First-principles data

With GLLB-SC, we obtain for GaAlN2 (P3m1) (+4.5% biaxial strain in the (0001) plane) a hole effective mass (harmonic mean over directions) of 0.626 m₀.
Calculations on Mg2GeSiN4 (Pc) (+2.4% uniaxial strain along [100]) with DFT (PBEsol) yield a hole effective mass (harmonic mean over directions) of 1.732 m₀, a strain energy per atom of 5.122 meV/atom and a longitudinal stress in uniaxial tension (+) or compression (−) of 6.299 GPa.
With AM05, we obtain for BeCd2HgTe4 (Pm) (+1.5% biaxial strain in the (010) plane, other dimensions held) a hole effective mass (harmonic mean over directions) of 0.141 m₀.
Calculations on ordered Sc$_{0.8}$Ga$_{0.2}$N (Immm) with DFT (PBEsol) yield a hole effective mass (harmonic mean over directions) of 0.405 m₀, a polycrystalline shear modulus in the Voigt-Reuss-Hill approximation of 143.8 GPa, a Hill-averaged Young's modulus of 352.0 GPa, a ν$_{VRH}$ of 0.224 and a v$_L$ (polycrystal) of 9.090 km/s.
With DFT (PBE), we obtain for lanthanum yttriate (P3m1) (biaxial ε$_∥$ = +1.5%, (10$\bar{1}$0) plane) (remark: doubtful) a hole effective mass (harmonic mean over directions) of 1.194 m₀.
Calculations on La$_4$Y$_2$O$_9$ (lanthanum yttrium oxide) (R3) (biaxial ε$_∥$ = -0.5%, (0001) plane) with DFT (PBE) yield a hole effective mass (harmonic mean over directions) of 2.348 m₀.
Calculations on ordered In$_{0.75}$Al$_{0.25}$N (Cm) (biaxial ε$_∥$ = +0.75%, (001) plane) with RPBE yield a hole effective mass (harmonic mean over directions) of 0.171 m₀, a strain energy per atom of 0.966 meV/atom and a mean in-plane normal stress in the tension-positive convention of 1.504 GPa.
Calculations on Ga$_2$AlBAs$_4$ (Pm) (under uniaxial strain of -0.75% in the [100] direction) with DFT (PBE) yield a hole effective mass (harmonic mean over directions) of 0.127 m₀, a strain energy per atom of 0.382 meV/atom and a longitudinal stress in uniaxial tension (+) or compression (−) of -0.734 GPa.